Computed values

At the r2SCAN+rVV10//rev-vdW-DF2 level, RhCl(PF₃)₂* dissociation into RhCl(PF₃)* and PF₃* on Rh(211) with 7.9 preadsorbed CH₃ per nm² (1.78 nm² cell) (remark: the same calculation in rev-vdW-DF2 missed its lab check on clean surfaces' barriers; the layer rearranges into a higher form than its reference, and a lower one may exist; the search may have missed a lower arrangement of the layer; only an estimate, as no saddle converged; the slab's lower magnetic state isn't used) shows an energy of the transition state relative to the gas-phase reactant of -1.49 eV.
According to r2SCAN+rVV10//rev-vdW-DF2, the reaction CH2NH* → CH2N* + H* on Si/Ti-terminated Ti5Si3(0001) (remark: not checked against measurements; run without spin, with rev-vdW-DF2's change with spin added; the program warned about an electronic state) has a reaction energy (each species adsorbed separately) of -1.67 eV.
According to HSE06 ΔSCF on r2SCAN+rVV10 geometries, a surface Ti atom (bonded to 5 O, and to F of the adsorbate; 0.7 Å below the adsorbate-free surface's top heavy atom; one of 2 alike) beside intact adsorbed SiF4 on clean anatase TiO₂(101) (coverage 0.86 per nm²) (remark: its lab check passed, but had no case like this; at best metastable, as a reacted form is lower; less sure for a transition metal in a compound) has a core-level Ti 2p3/2 binding-energy shift (relative to the substrate's own line) of 0.02 eV.
According to PBEsol on HSE06 geometries, Ta on Zr's site next to Y on Zr's site in monoclinic ZrO2 (P21/c) (charge -1, spin 1/2, about C1 symmetry, nucleus: Y with 7 O at 2.18 to 2.37 Å, part of the defect, 3.34 Å from the atom with the most spin) (remark: hardly checked against measurements for such a metal; the isotropic part lacks core polarization) has an isotropic ⁸⁹Y hyperfine coupling a of -0.41 MHz and an axial ⁸⁹Y hyperfine coupling b (A∥ = a + 2b) of -0.15 MHz.
At the HSE06-D3(BJ)//r2SCAN+rVV10 level, the reaction O-H* + (O)2HfCl2* → (O)3HfCl* + HCl (later ligand exchange; following O-H* + HfCl4 → O-HfCl3* + HCl and then O-H* + O-HfCl3* → (O)2HfCl2* + HCl; the grafted Hf is bonded to two O and one OH of the surface) on hydroxyl-covered α-Al₂O₃(0001) surface bearing 15.3 bridging OH groups nm⁻² (1.37 nm² cell) (remark: not checked against measurements; may be largely strain) shows a reaction energy (to the separated products) of 2.40 eV, a reaction energy (to the adsorbed products, before desorption) of 1.97 eV and a desorption energy of the gaseous product of 0.43 eV.
According to HSE06, a pair made of tantalum replacing hafnium and gallium replacing hafnium (TaHf–GaHf) in ordered Hf₀.₅Zr₀.₅O₂ (No. 7) (polar orthorhombic phase, Hf and Zr in alternate (001) planes, charge +1, spin 1/2, about C1 symmetry, nucleus: O with 1 Hf at 2.03 Å, 1 Ga at 2.04 Å and 1 Zr at 2.16 Å, 2.53 Å from the atom with the most spin) (remark: a lower, rearranged state exists) has a principal ¹⁷O hyperfine value (smallest in size) of -0.90 MHz, a principal ¹⁷O hyperfine value (middle in size) of -1.24 MHz, a principal ¹⁷O hyperfine value (largest in size) of -50.8 MHz and a core-polarization part of the isotropic ¹⁷O hyperfine coupling of 13.9 MHz.
According to PBE0-D3(BJ)//ωB97X-D3(BJ), the gas-phase dissociative ionization e⁻ + VCl3(NEt2) → VCl3 + NEt2⁺ (rearranged) + 2 e⁻ (remark: not checked against measurements) has a thermochemical threshold energy at 0 K of 7.84 eV.
At the r2SCAN with half a core hole level, the O atom (of those within 4 Å) whose 1s level changes most at an O vacancy (charge +2) in amorphous mixed oxide of indium, gallium and zinc in the atomic proportions 2:1:1 (remark: such values missed their lab check; a learned potential made the glass; some sites aren't minima in HSE06; some sites include a lasting rearrangement of the glass) shows a scatter (1σ) of the shift of the centroid of the O K-edge absorption (over 34 sites) of 0.27 eV, a shift of the centroid of the O K-edge absorption (relative to the same atom without the defect, mean over the 4 sites where it's bonded to 2 In and 1 Ga) of -0.19 eV, a shift of the centroid of the O K-edge absorption (relative to the same atom without the defect, mean over the 4 sites where it's bonded to 2 In, 1 Ga and 1 Zn) of -0.14 eV, a shift of the centroid of the O K-edge absorption (relative to the same atom without the defect, mean over the 3 sites where it's bonded to 2 In and 2 Zn) of -0.12 eV, a shift of the centroid of the O K-edge absorption (relative to the same atom without the defect, mean over the 3 sites where it's bonded to 3 In and 1 Ga) of -0.35 eV and a shift of the centroid of the O K-edge absorption (relative to the same atom without the defect, mean over the 6 sites where it's bonded to 1 In, 1 Ga and 1 Zn) of 0.04 eV.
According to TASK, C_Si–H complex near the SiO₂/4H-SiC(11-20) interface (6.8 Å into the 4H-SiC from interface 1) (remark: one site in one model; shallow levels aren't counted) has a stable charge with the Fermi level at the VBM of 4H-SiC of 1 e and a stable charge with the Fermi level at the CBM of 4H-SiC of -1 e.
At the ωB97M-V/SMD//B3LYP-D4 with no outer waters level, the aqueous conversion of [Ce(H2PO4)2(H2O)7]²⁺ (tricapped trigonal prismatic, singlet, ligand bound by 2 phosphoryl O, protonated at phosphoryl O ×4) to [Ce(H2PO4)2(H2O)6]²⁺ (square antiprismatic, singlet, ligand bound by 2 phosphoryl O, protonated at phosphoryl O ×4) (balanced by liquid water; ligand, in any protonation state: phosphate) (remark: not checked against measurements) shows a standard Gibbs energy change at 25 °C of -9.4 kJ/mol.
At the RPBE//rev-vdW-DF2 level, the reaction Al(acac)I* → Al(acac)* + I* on Al-terminated NiAl(100) (acac: acetylacetonate) (remark: close to its periodic image, so may depend on the cell's size) shows an activation barrier from the adsorbed reactant of 0.61 eV.
At the r²SCAN level, an O atom (bonded to 4 Zn; 3.15 Å from the defect) at interstitial H (charge -1; as a hydroxyl; nearest metals Zn at 2.4 Å, Zn at 2.4 Å, Zn at 2.4 Å, Zn at 2.7 Å and Ga at 2.9 Å) in amorphous gallium-zinc oxide (1:2 Ga:Zn) (remark: such values missed their lab check; a learned potential made the glass; it may ionize in a larger cell; metals trap two of the electrons, and in HSE06 such forms are almost never as stable as charge +1; includes a lasting rearrangement of the glass) shows a quadrupole coupling C_Q of ¹⁷O of -2.98 MHz and a field-gradient asymmetry η of 0.59.